At the r2SCAN level, Si2W [I4/mmm, No. 139] (C11b crystal, stretched equibiaxially in the (001) plane, thickness unconstrained) shows a lowest Christoffel eigenvalue ρv² over all propagation directions (8% biaxial strain) of 111.2 GPa and a lowest Christoffel eigenvalue ρv² over all propagation directions (12% biaxial strain) of 70.3 GPa.
At the RPBE level, the Σ31 (651)[-111] symmetric tilt grain boundary in CsCl-type IrAl (remark: not checked against measurements) shows an interfacial energy of the grain boundary of 1.084 J m-2.
According to vdW-DF2, acetone adsorbed on bare Co(0001) (coverage 1.19 per nm², intact) has a shortest bond from adsorbate C to surface Co of 2.10 Å.
At the ωB97M-V//r2SCAN+rVV10 level, InMe3 adsorbed on hydroxylated monoclinic HfO2(-111), with 2.3 terminal OH, 2.3 bridging OH and 2.3 H2O per nm² (molecularly adsorbed at 0.76 per nm²) (remark: not checked against measurements; a bond of the surface opens) shows an E_ad (negative values indicate attraction to the surface) of -1.15 eV.
At the HSE06 + one-dimensional multiphonon theory level, an O vacancy in N2OSi2 [Cmc2_1, No. 36] (N↑ − N↓ equivalent to 1 μB at q = +1 and 0 μB at q = 0) (remark: one charge is never the lowest (negative U); such values missed their lab check badly, and real capture can be far faster) shows a direct non-radiative multiphonon capture cross-section for holes at 300 K, defect initially in charge state 0 of 7.8e-15 cm², a direct non-radiative multiphonon capture cross-section for holes at 150 K, defect initially in charge state 0 of 1.1e-14 cm², a direct non-radiative multiphonon capture cross-section for holes at 450 K, defect initially in charge state 0 of 6.2e-15 cm², a hole trapping coefficient at 300 K via direct multiphonon emission, trap charge state 0 prior to capture of 5.9e-08 cm³/s and a thermal activation energy of σ_p near 300 K, hole capture by the defect in charge state 0 of -0.01 eV.
According to r2SCAN, Cl at a vacancy trap on the Si sublattice of NiSi [Pnma, No. 62] (Cl neighboring 6 Ni, incl. Si vacancy formation, μ_Cl from HCl with H2 as product, μ_Si from pure Si) (remark: not checked against measurements) has a dissolution energy neglecting zero-point vibrations of 3.39 eV and a solution energy E_sol including zero-point energy of 3.39 eV.
According to ωB97M-V//ωB97X-D3(BJ), the gas-phase dissociation SnF4(PH3)⁻ (in loosely held pieces) → SnF4⁻ + PH3 (remark: not checked against measurements) has a reaction energy for dissociation at 0 K of 0.17 eV.
According to r2SCAN on HSE06 geometries, C on the N site in h-BN (at the measured lattice, charge 0, spin 1/2, about D3h symmetry, nucleus: N with 3 B at 1.45 Å, 3.61 Å from the atom with the most spin, mean of 6 alike) has a quadrupolar coupling constant C_Q for nitrogen-14 of -0.01 MHz and a local spin population from Voronoi analysis of 0.005 electrons.
According to harmonic transition-state theory on rev-vdW-DF2, the reaction Rh(cod)(Cp)* → Rh(cyclo[CH2CH2CHCHCH2CHCHCH])(Cp)* + H* on Rh(111) precovered with 5.1 H per nm² (1.57 nm² cell, cod: 1,5-cyclooctadiene) (remark: this method missed its lab check on clean surfaces' barriers; any barrier to entering the layer is left out; may be too fast, as any rise to the separated fragments isn't counted) has a log10(reaction probability per collision from the gas) at 300 °C, site blocking by the layer ignored of 0.0.
According to LAK on r2SCAN geometries, an O atom (bonded to 3 In and 1 Zn at 2.02 to 2.35 Å) in amorphous In-Ga-Zn oxide (In:Ga:Zn = 2:2:1) (defect-free, quenched sample 2) (remark: such values missed their lab check; a learned potential made the glass) has a ¹⁷O C_Q of -2.18 MHz.
At the r2SCAN-D4//ωB97X-D3(BJ) level, the polar dissociation of an isolated SnCl3(NH2) molecule to SnCl3⁻ and NH2⁺ by electron impact (remark: not checked against measurements) shows a thermochemical threshold at 0 K of 9.88 eV.
At the RPBE on rescaled rev-vdW-DF2 geometries level, Sn substituting for one Mo atom at a depth of 3.0 Å in Mo(100) (remark: the same calculation in rev-vdW-DF2 missed its lab check on pure metals) shows a substitution energy referenced to solid α-Sn and solid Mo of 0.70 eV and a segregation energy relative to the equivalent site 4.6 Å below the surface (negative if this site is favored) of -0.46 eV.